Calculations on an F atom (in F4W; bonded to W; one of 3 alike) of the adsorbed product of the step WF5* → WF4* + F* (earlier: WF6 dissociates at its bond to F) on bare w-ZnO(101̄0) (surface coverage 0.75 nm⁻²) with r²SCAN on r²SCAN+rVV10 geometries (remark: the product may have lower forms; less sure, as electrons probably drifted into a level that the hole pulls down) yield a Bader charge of F (with the core hole, counting its charge) of 0.03 e and an adsorbate's gain of Bader electrons with the core hole (which overstates the charge transfer) of 0.35.

With r²SCAN ΔSCF on HSE06 geometries, we obtain for an O atom (bonded to 3 Si at 1.80 to 1.86 Å; 4.7 Å from the defect's centre; 4.7 Å into the amorphous SiO2 from the other interface) at an O vacancy (charge +2; 4.6 Å into the amorphous SiO2 from the interface) in a stack of orthorhombic Hf0.5Zr0.5O2(100) on amorphous SiO2 (remark: atoms' shifts narrowly missed their lab check; one small model of the interface; the alloy is an ordered stand-in; atoms move off their sites; includes this model's interface dipole; not converged with the cell's size) a core-level O 1s binding-energy shift (relative to the mean line inside the orthorhombic Hf0.5Zr0.5O2 without the defect) of 4.46 eV.

With DFT-r2SCAN, we obtain for a Zn atom (bonded to 4 O at 1.87 to 2.09 Å) (the lower in coupling of 2 such) in amorphous Ga-Zn mixed oxide with a molar Ga-to-Zn ratio of 1:2 (non-defective cell, melt-quench realization 3) (remark: such values missed their lab check; a learned potential made the glass; the sign means little, as η is near 1) a quadrupole coupling C_Q of ⁶⁷Zn of 20.9 MHz and a field-gradient asymmetry η of 0.92.

With r²SCAN on HSE06 geometries, we obtain for O substituting for As next to Te substituting for As in ZB GaAs (charge +1, spin 1/2, about C1 symmetry, nucleus: Ga with 4 As at 2.45 Å, 4.05 Å from the atom with the most spin, the higher in isotropic coupling's size of 2 such) (remark: this charge is never the stable one) a net spin on the atom (in its Voronoi cell) of 0.024 electrons.

Calculations on the Σ = 5 (310) symmetric tilt boundary about [001] in fcc copper decorated with substitutional ruthenium (coverage of 1 Ru per 0.20 nm² of grain boundary, strained in tension perpendicular to the boundary at 0 K without Poisson contraction, 40-site bicrystal supercell with a smallest lateral dimension of 3.6 Å and boundaries separated by 12 Å) with DFT-r2SCAN yield a mean lateral stress (at the highest normal stress, tension positive) of 13.2 GPa and a shear stress on the boundary plane (at the highest normal stress) of 0.0 GPa.

With r²SCAN ΔSCF on r²SCAN+rVV10 geometries, we obtain for an O atom (in HO2; bonded to H and O; donating an H bond to O) of reacted O3 (split into OH (with H from the slab, on Si) and HO2 (with H from the slab, on Si)) on low (α) cristobalite SiO₂(101) with 4.9 Si-H per nm² (surface coverage 0.61 nm⁻²) (remark: not checked against measurements; other products may be lower; less sure, as electrons probably drifted into a level that the hole pulls down) a core-level O 1s binding-energy shift (relative to O bonded to 2 O in gaseous O3) of -7.95 eV and a final-state (screening) part of the O 1s shift (relative to O bonded to 2 O in gaseous O3) of -1.49 eV.

Calculations on NH₂NH adsorbed on (CH₃)₃CN-precovered Mo(321) with 3.0 (CH₃)₃CN per nm² (1.67 nm² surface supercell) with optB88-vdW//rev-vdW-DF2 (remark: the same calculation in rev-vdW-DF2 missed its lab check on clean surfaces; the layer rearranges into a lower form than its reference; the search may have missed a lower arrangement of the layer) yield a formation energy (against NH3(g) and H2(g)) of -0.04 eV.

With RPBE ΔSCF on r²SCAN+rVV10 geometries, we obtain for a Si atom (bonded to 4 Br) of intact adsorbed SiBr4 on pristine Ru(0001) (surface coverage 0.99 nm⁻²) (remark: its lab check passed, but had no case like this; at best metastable, as a reacted form is lower) a core-level Si 2p3/2 binding energy (from the Fermi level, calibrated to one measured line) of 101.56 eV.

With G0W0@ωB97X-D3(BJ)//ωB97X-D3(BJ), we obtain for gaseous Sb(vinyl)3 (name: trivinylantimony) (remark: not checked against measurements) a binding energy of occupied level 2 (counted from the highest, with levels of like energy grouped) of 9.9 eV, a binding energy of occupied level 3 (counted from the highest, with levels of like energy grouped) of 10.4 eV, a binding energy of occupied level 4 (counted from the highest, with levels of like energy grouped) of 10.9 eV, a binding energy of occupied level 5 (counted from the highest, with levels of like energy grouped) of 11.2 eV, a binding energy of occupied level 6 (counted from the highest, with levels of like energy grouped) of 13.6 eV and a binding energy of occupied level 7 (counted from the highest, with levels of like energy grouped) of 14.0 eV.

With TASK on r²SCAN geometries, we obtain for Al-doped ZnSe (F-43m, 6.25% of Zn sites substituted, 1.4×10²¹ cm⁻³) (neutral dopants in a periodic supercell, undoped r2SCAN lattice parameters, without SOC) (remark: not checked against measurements) a band velocity relative to the undoped band's (corrected for the array's band folding, at the Fermi surface) of 1, a spectral weight kept by the unfolded band (at the Fermi surface) of 98 %, a share of the band on Al (at the Fermi surface) of 3.7 % and a share of the band on the replaced atom before doping (at the Fermi surface) of 3.5 %.

With DFT-r2SCAN, we obtain for C substituting for S next to N substituting for S in 2H-WS₂ (2H polytype, at the measured lattice, charge -1, C3v symmetry, local vibrational mode: the highest of 4, 2-fold degenerate) a share of the mode's kinetic energy (on the defect's C) of 0.96.

With DFT-r2SCAN, we obtain for Sn on C's site next to a vacancy of C in C (space group Fd-3m) (net spin 1 μB at charge +1 and 2 μB at charge 0) (remark: such energies were too low in their lab check) a vertical emission energy if radiative (electron capture at charge +1) of 3.89 eV and a vertical photoionization energy (hole release from charge +1) of 0.47 eV.

With HSE06 on r²SCAN geometries, we obtain for an O atom (bonded to 3 Ga; 2.05 Å from the defect) at interstitial H (charge +1; as a hydroxyl; nearest metals Ga at 2.3 Å, Ga at 2.4 Å, Ga at 2.7 Å, Ga at 2.9 Å and Ga at 3.1 Å) in amorphous Ga-Zn oxide (Ga:Zn = 5:1) (remark: such values missed their lab check; a learned potential made the glass) a quadrupole coupling C_Q of ¹⁷O of 4.87 MHz.

Calculations on a free-standing 0.44 nm diameter [100] nanowire of TaC (space group Fm-3m) (6 atoms per repeat, as Ta3C3, 300 K, current along the wire) with DFT-r2SCAN (remark: not checked against measurements; very sensitive to the Fermi level; another spin state competes) yield a ballistic conductance of 1.16 G₀, a ballistic conductance per cross-sectional area of 0.601 ×10¹⁵ S/m², a ratio to the bulk's ballistic conductance per area of 0.639 and a ratio to the bulk's conductivity (at the same constant relaxation time) of 0.544.

Calculations on a slab model of the orthorhombic Pca21 HfO₂ (001) surface (free-standing, 3 cation layers) (P along c, 1 F⁻ adsorbed on the P+ surface and 1 F substituting for O on the P− surface per 26 Å²) with one-shot HSE06 on r²SCAN+rVV10 orbitals and geometries (remark: not checked against measurements; the bare film is only metastable) yield an energy change from the bare film (per pair of charges put on the faces, taking up HF and giving off H2O, negative if favorable) of -3.967 eV and a change in ionisation energy from the bare film (from the bulk band edge, mean of both faces) of -0.07 eV.

With PBEsol ΔSCF on r²SCAN+rVV10 geometries, we obtain for a C atom (in C3H7Cl2Si; bonded to 2 H, C and Si) of reacted Si(nPr)Cl3 (split into C3H7Cl2Si (on Cu and O) and Cl (on Cu)) on bare Cu2O(111) (coverage 0.81 per nm²) (remark: its lab check passed, but had no case like this; another termination may be more stable; the surface is metastable, as it has a lower form; includes a rearrangement of the slab; other products may be lower) a core-level C 1s binding energy (from the vacuum level of the adsorbate-free surface, calibrated to one measured line) of 290.07 eV.